Calculated properties

Measurements on Sc (P63/mmc) find a work function of 3.6 eV. the (10-11) hcp Sc surface (5.0 Å film) was studied in DFT (r2SCAN), where its work function φ equals 3.35 eV.

monoclinic SnGe7C4 (space group Cm, #8) was studied in DFT (PBE), where its N(E) within ~0.4 eV of EF equals 0.139 states/eV per atom.

Within DFT (PBEsol), the (100) facet of tetragonal cadmium mercury telluride (Cd4HgTe5) (space group I-4, #82) (15.4 Å film) is found to have a ⟨dNN⟩ of 2.746 Å, a distance between the top and bottom atomic planes of the slab of 14.88 Å and a min. internuclear distance of 2.649 Å.

The (001) surface of Na3SbS4 (space group I-43m) (17.8 Å film) was studied in DFT (r2SCAN), where its ⟨dNN⟩ equals 2.559 Å, its distance between the top and bottom atomic planes of the slab equals 17.07 Å and its min. internuclear distance equals 2.335 Å.

Measurements on ZnGeN2 (Pna21) find a band gap of 3.4 eV (direct). Within DFT (PBEsol), ZnGeN2 (space group P21/c) is found to have a computed direct gap Eg,dir of 1.628 eV.

the (001) monoclinic GeSiO4 surface (space group P2_1, #4) (21.4 Å film) was studied in DFT (LDA), where its EA equals 5.94 eV.

Within DFT (r2SCAN), a neutral H interstitial in HfZr2TiO8 (space group Pm) (24-atom cell, from the pure elements) (remark: doubtful: it includes the strain energy of another functional's geometry) is found to have an E_form of 2.69 eV.

The (010) facet of orthorhombic barium silver titanium sulfide (BaAg2TiS4) (space group I222, #23) (10.5 Å film) was studied in hybrid DFT (HSE06), where its ionization energy equals 6.00 eV.

Within DFT (PBE), the (100) orthorhombic intermetallic VW surface (space group Cmmm, #65) (6.2 Å film) is found to have a work function φ of 4.01 eV.

the (110) tetragonal SnSiGe2 surface (space group I-42d, #122) (4.2 Å film, hydrogen-capped) was studied in DFT (PBE), where its EA equals 3.19 eV.

Within DFT (r2SCAN), Sc substituting for La in Ba2LaNbO6 (space group C2/m) (1 in 4) (remark: doubtful: it includes the strain energy of another functional's geometry) is found to have a ΔE_sub of -0.69 eV.

Within hybrid DFT (HSE06), a sheet of SbVSe4 is found to have a computed bandgap of 0.00 eV.

Within DFT (PBEsol), a Ca_La[0] center in rhombohedral intermetallic Ca3La3Pb2 (space group R-3m, #166) (32-atom cell, from the pure elements) is found to have an E_form of 0.18 eV.

Within DFT (r2SCAN), a Sn_S[0] center in trigonal MgSn2SSe2 (space group P-3m1, #164) (24-atom cell) is found to have a mean outward relaxation of the nearest neighbours around the defect of 0.024 Å and a maximum change in position of a host atom of 0.158 Å.

Within DFT (PBEsol), the (100) surface of CaMnSi (space group P4/nmm) (9.7 Å film) is found to have a ⟨dNN⟩ of 2.509 Å, a distance between the top and bottom atomic planes of the slab of 8.151 Å and a min. internuclear distance of 2.265 Å.

A nanosheet of trigonal PtSeTe (space group P3m1, #156) (1 layer) was studied in PBE+D3(BJ), where its computed direct gap Eg,dir equals 1.282 eV.